Computed values

wurtzite AlN by DFT-LDA -> average ε<sub>∞</sub> 4.531, direction-averaged n(0) 2.128, signed birefringence (n<sub>ε</sub> − n<sub>ω</sub>) 0.051 [measured: electronic permittivity 4.6, refractive index 2.1 (infrared)]
tetragonal perovskite BaO<sub>3</sub>Ti by DFT (PBEsol) -> average ε<sub>∞</sub> 5.880, direction-averaged n(0) 2.425, signed birefringence (n<sub>ε</sub> − n<sub>ω</sub>) -0.218 [measured: electronic permittivity 5.76 (approximate, square of visible refractive index 2.4), refractive index 2.4 (perovskite), size of the birefringence 0.064 (single crystal, at 600 nm)]